When interstitial H (charge 0; as H on metal; nearest metals Zn at 1.7 Å, Zn at 1.7 Å, Zn at 2.4 Å, Zn at 2.7 Å and Zn at 2.8 Å) in amorphous In-Zn oxide (In:Zn = 1:5) is calculated with r2SCAN (remark: not checked against measurements; a learned potential made the glass; this form is never the stable one in HSE06), the standard deviation σ of the entire In, Ga and H hyperfine pattern in ESR is 9.8 mT, the root-mean-square width of the entire electron spin resonance spectrum arising from indium, gallium and hydrogen hyperfine interactions (neglecting the nucleus that broadens it most) is 1.4 mT and the spin participation ratio (as a fraction of a cell of about 150 atoms) is 0.075. When an O vacancy holding one H (charge 0; as H on metal; the missing O was bonded to 2 In and 1 Ga; nearest metals Ga at 1.7 Å, In at 2.3 Å, In at 3.3 Å, Ga at 3.5 Å and Zn at 3.7 Å) in amorphous InGaZnO$_4$ quenched at 270 K/ps is calculated with r2SCAN (remark: not checked against measurements; a learned potential made the glass; this form is never the stable one in HSE06), the standard deviation σ of the entire In, Ga and H hyperfine pattern in ESR is 729.2 mT, the root-mean-square width of the entire electron spin resonance spectrum arising from indium, gallium and hydrogen hyperfine interactions (neglecting the nucleus that broadens it most) is 10.7 mT and the spin participation ratio (as a fraction of a cell of about 170 atoms) is 0.024. When an O vacancy (charge +1; the missing O was bonded to 3 Ga; nearest metals Ga at 1.5 Å, Ga at 1.9 Å, Ga at 2.2 Å, Ga at 3.2 Å and Ga at 3.6 Å) in amorphous Ga-Zn oxide (Ga:Zn = 5:1) is calculated with HSE06 on r2SCAN geometries (remark: not checked against measurements; a learned potential made the glass; this form is never the stable one in HSE06), the standard deviation σ of the entire In, Ga and H hyperfine pattern in ESR is 71.9 mT, the root-mean-square width of the entire electron spin resonance spectrum arising from indium, gallium and hydrogen hyperfine interactions (neglecting the nucleus that broadens it most) is 38.0 mT and the spin participation ratio (as a fraction of a cell of about 170 atoms) is 0.042. We ran LAK on r2SCAN geometries on an O vacancy (charge +1; the missing O was bonded to 3 Ga; nearest metals Ga at 1.9 Å, Ga at 2.4 Å, Ga at 3.0 Å, Ga at 3.2 Å and Ga at 3.7 Å) in amorphous Ga2O3 (remark: not checked against measurements; a learned potential made the glass; this form is never the stable one in HSE06) and found that its standard deviation σ of the entire In, Ga and H hyperfine pattern in ESR is 162.0 mT, its root-mean-square width of the entire electron spin resonance spectrum arising from indium, gallium and hydrogen hyperfine interactions (neglecting the nucleus that broadens it most) is 3.9 mT and its spin participation ratio (as a fraction of a cell of about 180 atoms) is 0.019. We ran HSE06 on r2SCAN geometries on an O vacancy holding one H (charge 0; as H on metal; the missing O was bonded to 1 Ga and 3 Zn; nearest metals Ga at 1.7 Å, Zn at 2.2 Å, Zn at 2.3 Å, Zn at 2.7 Å and Zn at 3.3 Å) in amorphous Ga-Zn oxide (Ga:Zn = 1:5) (remark: not checked against measurements; a learned potential made the glass; it may ionize in a larger cell; this form is never the stable one in HSE06) and found that its standard deviation σ of the entire In, Ga and H hyperfine pattern in ESR is 73.9 mT, its root-mean-square width of the entire electron spin resonance spectrum arising from indium, gallium and hydrogen hyperfine interactions (neglecting the nucleus that broadens it most) is 1.8 mT and its spin participation ratio (as a fraction of a cell of about 150 atoms) is 0.040. We ran r2SCAN on an O vacancy holding one H (charge 0; as H on metal; the missing O was bonded to 2 Ga and 2 Zn; nearest metals Ga at 1.8 Å, Ga at 1.8 Å, Zn at 2.3 Å, Zn at 2.3 Å and Zn at 3.5 Å) in non-crystalline Ga-Zn oxide of metal composition Ga:Zn = 1:1 (remark: not checked against measurements; a learned potential made the glass; this form is never the stable one in HSE06) and found that its standard deviation σ of the entire In, Ga and H hyperfine pattern in ESR is 118.2 mT, its root-mean-square width of the entire electron spin resonance spectrum arising from indium, gallium and hydrogen hyperfine interactions (neglecting the nucleus that broadens it most) is 2.7 mT and its spin participation ratio (as a fraction of a cell of about 160 atoms) is 0.029. We ran HSE06 on r2SCAN geometries on an O vacancy holding one H (charge 0; as H on metal; the missing O was bonded to 1 In, 1 Ga and 1 Zn; nearest metals In at 2.0 Å, Zn at 2.1 Å, Ga at 2.5 Å, Ga at 3.2 Å and Zn at 3.5 Å) in amorphous In-Ga-Zn oxide (In:Ga:Zn = 1:2:1) (remark: not checked against measurements; a learned potential made the glass; this form is never the stable one in HSE06) and found that its standard deviation σ of the entire In, Ga and H hyperfine pattern in ESR is 150.1 mT, its root-mean-square width of the entire electron spin resonance spectrum arising from indium, gallium and hydrogen hyperfine interactions (neglecting the nucleus that broadens it most) is 53.4 mT and its spin participation ratio (as a fraction of a cell of about 170 atoms) is 0.042. We ran r2SCAN on an O vacancy holding two H (charge +1; as two H on metals; the missing O was bonded to 1 In and 3 Zn; nearest metals Zn at 1.7 Å, In at 1.9 Å, Zn at 2.2 Å, Zn at 2.7 Å and In at 3.2 Å) in non-crystalline In-Zn oxide of metal composition In:Zn = 1:2 (remark: not checked against measurements; a learned potential made the glass; this form is never the stable one in HSE06) and found that its standard deviation σ of the entire In, Ga and H hyperfine pattern in ESR is 24.5 mT, its root-mean-square width of the entire electron spin resonance spectrum arising from indium, gallium and hydrogen hyperfine interactions (neglecting the nucleus that broadens it most) is 12.3 mT and its spin participation ratio (as a fraction of a cell of about 160 atoms) is 0.078. We ran HSE06 on r2SCAN geometries on an O vacancy (charge +1; the missing O was bonded to 4 Zn; nearest metals Zn at 1.7 Å, Zn at 2.0 Å, Zn at 2.4 Å, Zn at 2.5 Å and Zn at 3.4 Å) in non-crystalline In-Zn oxide of metal composition In:Zn = 1:3 (remark: not checked against measurements; a learned potential made the glass; this form is never the stable one in HSE06) and found that its standard deviation σ of the entire In, Ga and H hyperfine pattern in ESR is 17.0 mT, its root-mean-square width of the entire electron spin resonance spectrum arising from indium, gallium and hydrogen hyperfine interactions (neglecting the nucleus that broadens it most) is 9.8 mT and its spin participation ratio (as a fraction of a cell of about 150 atoms) is 0.065. We ran HSE06 on r2SCAN geometries on interstitial H (charge 0; as H on metal; nearest metals Zn at 1.7 Å, In at 2.0 Å, Zn at 3.1 Å, In at 3.2 Å and Ga at 3.3 Å) in amorphous multicomponent oxide with In, Ga and Zn cations in a mole ratio of 2:1:2 (remark: not checked against measurements; a learned potential made the glass; the structure isn't a minimum in HSE06; this form is never the stable one in HSE06) and found that its standard deviation σ of the entire In, Ga and H hyperfine pattern in ESR is 29.3 mT, its root-mean-square width of the entire electron spin resonance spectrum arising from indium, gallium and hydrogen hyperfine interactions (neglecting the nucleus that broadens it most) is 17.7 mT and its spin participation ratio (as a fraction of a cell of about 160 atoms) is 0.045. We ran r2SCAN on an O vacancy (charge +1; the missing O was bonded to 3 In and 1 Ga; nearest metals Ga at 1.7 Å, In at 1.9 Å, In at 2.4 Å, In at 3.2 Å and Ga at 3.4 Å) in non-crystalline In-Ga oxide of metal composition In:Ga = 3:1 (remark: not checked against measurements; a learned potential made the glass; it may ionize in a larger cell; this form is never the stable one in HSE06) and found that its standard deviation σ of the entire In, Ga and H hyperfine pattern in ESR is 290.3 mT, its root-mean-square width of the entire electron spin resonance spectrum arising from indium, gallium and hydrogen hyperfine interactions (neglecting the nucleus that broadens it most) is 47.8 mT and its spin participation ratio (as a fraction of a cell of about 180 atoms) is 0.061. We ran r2SCAN on an O vacancy (charge +1; the missing O was bonded to 1 In and 3 Zn; nearest metals In at 2.0 Å, Zn at 2.4 Å, Zn at 2.5 Å, Zn at 2.7 Å and Zn at 3.7 Å) in amorphous In-Ga-Zn oxide (In:Ga:Zn = 5:1:6) (remark: not checked against measurements; a learned potential made the glass; this form is never the stable one in HSE06) and found that its standard deviation σ of the entire In, Ga and H hyperfine pattern in ESR is 467.3 mT, its root-mean-square width of the entire electron spin resonance spectrum arising from indium, gallium and hydrogen hyperfine interactions (neglecting the nucleus that broadens it most) is 12.0 mT and its spin participation ratio (as a fraction of a cell of about 160 atoms) is 0.033. We ran HSE06 on r2SCAN geometries on an O vacancy (charge +1; the missing O was bonded to 1 In and 3 Zn; nearest metals Zn at 1.9 Å, In at 1.9 Å, Zn at 2.3 Å, Zn at 2.5 Å and Zn at 3.5 Å) in amorphous In-Ga-Zn oxide (In:Ga:Zn = 1:1:2) (remark: not checked against measurements; a learned potential made the glass; this form is never the stable one in HSE06) and found that its standard deviation σ of the entire In, Ga and H hyperfine pattern in ESR is 371.6 mT, its root-mean-square width of the entire electron spin resonance spectrum arising from indium, gallium and hydrogen hyperfine interactions (neglecting the nucleus that broadens it most) is 4.5 mT and its spin participation ratio (as a fraction of a cell of about 160 atoms) is 0.041. When an O vacancy (charge +1; the missing O was bonded to 1 In and 2 Zn; nearest metals In at 2.0 Å, Zn at 2.5 Å, Zn at 2.9 Å, Zn at 2.9 Å and Zn at 3.0 Å) in amorphous multicomponent oxide with In, Ga and Zn cations in a mole ratio of 1:3:6 is calculated with r2SCAN (remark: not checked against measurements; a learned potential made the glass; it may ionize in a larger cell; this form is never the stable one in HSE06), the standard deviation σ of the entire In, Ga and H hyperfine pattern in ESR is 587.7 mT, the root-mean-square width of the entire electron spin resonance spectrum arising from indium, gallium and hydrogen hyperfine interactions (neglecting the nucleus that broadens it most) is 28.2 mT and the spin participation ratio (as a fraction of a cell of about 150 atoms) is 0.036. We ran r2SCAN on an O vacancy (charge +1; the missing O was bonded to 1 In and 2 Ga; nearest metals Ga at 1.7 Å, In at 1.9 Å, Ga at 2.3 Å, Ga at 3.2 Å and Ga at 3.4 Å) in non-crystalline In-Ga oxide of metal composition In:Ga = 1:5 (remark: not checked against measurements; a learned potential made the glass; this form is never the stable one in HSE06) and found that its standard deviation σ of the entire In, Ga and H hyperfine pattern in ESR is 133.3 mT, its root-mean-square width of the entire electron spin resonance spectrum arising from indium, gallium and hydrogen hyperfine interactions (neglecting the nucleus that broadens it most) is 58.2 mT and its spin participation ratio (as a fraction of a cell of about 180 atoms) is 0.044. When an O vacancy (charge +1; the missing O was bonded to 1 In and 2 Ga; nearest metals Ga at 1.7 Å, In at 2.1 Å, Ga at 2.5 Å, In at 3.1 Å and Ga at 3.6 Å) in non-crystalline In-Ga oxide of metal composition In:Ga = 1:2 is calculated with LAK on r2SCAN geometries (remark: not checked against measurements; a learned potential made the glass; this form is never the stable one in HSE06), the standard deviation σ of the entire In, Ga and H hyperfine pattern in ESR is 143.7 mT, the root-mean-square width of the entire electron spin resonance spectrum arising from indium, gallium and hydrogen hyperfine interactions (neglecting the nucleus that broadens it most) is 56.6 mT and the spin participation ratio (as a fraction of a cell of about 180 atoms) is 0.044. When an O vacancy (charge +1; the missing O was bonded to 2 Ga and 1 Zn; nearest metals Ga at 1.8 Å, Ga at 1.9 Å, Zn at 2.2 Å, Zn at 3.6 Å and Zn at 3.7 Å) in amorphous In-Ga-Zn oxide (In:Ga:Zn = 1:4:1) is calculated with LAK on r2SCAN geometries (remark: not checked against measurements; a learned potential made the glass; this form is never the stable one in HSE06), the standard deviation σ of the entire In, Ga and H hyperfine pattern in ESR is 58.7 mT, the root-mean-square width of the entire electron spin resonance spectrum arising from indium, gallium and hydrogen hyperfine interactions (neglecting the nucleus that broadens it most) is 22.9 mT and the spin participation ratio (as a fraction of a cell of about 170 atoms) is 0.050. When an O vacancy (charge +1; the missing O was bonded to 1 Ga and 2 Zn; nearest metals Zn at 1.8 Å, Ga at 1.9 Å, Zn at 2.3 Å, Zn at 3.5 Å and Zn at 3.6 Å) in amorphous multicomponent oxide with In, Ga and Zn cations in a mole ratio of 1:1:4 is calculated with LAK on r2SCAN geometries (remark: not checked against measurements; a learned potential made the glass; this form is never the stable one in HSE06), the standard deviation σ of the entire In, Ga and H hyperfine pattern in ESR is 39.2 mT, the root-mean-square width of the entire electron spin resonance spectrum arising from indium, gallium and hydrogen hyperfine interactions (neglecting the nucleus that broadens it most) is 5.0 mT and the spin participation ratio (as a fraction of a cell of about 160 atoms) is 0.056. We ran HSE06 on r2SCAN geometries on an O vacancy (charge +1; the missing O was bonded to 3 In and 1 Zn; nearest metals Zn at 1.9 Å, In at 2.1 Å, In at 2.2 Å, In at 2.8 Å and Zn at 3.0 Å) in amorphous In-Ga-Zn oxide (In:Ga:Zn = 5:1:3) (remark: not checked against measurements; a learned potential made the glass; it may ionize in a larger cell; this form is never the stable one in HSE06) and found that its standard deviation σ of the entire In, Ga and H hyperfine pattern in ESR is 185.7 mT, its root-mean-square width of the entire electron spin resonance spectrum arising from indium, gallium and hydrogen hyperfine interactions (neglecting the nucleus that broadens it most) is 35.4 mT and its spin participation ratio (as a fraction of a cell of about 170 atoms) is 0.072.